Calculated properties

| formula | symmetry | system | method | result |
|---|---|---|---|---|
| AuCuSn₂ | P3̄m1 | +2.4% [0001] uniaxial strain | PBE | DOS near EF (about ±0.2 eV) 0.328 states/eV per atom; average electron speed at the Fermi level 11.54 10⁵ m/s |
| Pd2CoNiO4 | P2/m | - | r2SCAN | DOS near EF (about ±0.2 eV) 0.413 states/eV per atom; spin polarization ratio near the Fermi energy 75.90 %; largest local spin magnetic moment μ_spin 1.051 μB |
| BiSb₃Se₆ | - | two-dimensional structure, +1.5% in-plane biaxial strain | SevenNet-0 (machine-learned potential) | E_strain 1.940 meV per atom; average in-plane stress (tensile positive) 0.669 N/m |
| Ta2O5 | Pmm2 | -0.5% uniaxial strain along [100] | PBE | maximum distance from O to its first-shell neighbors 2.167 Å; average lateral strain 0.042 % |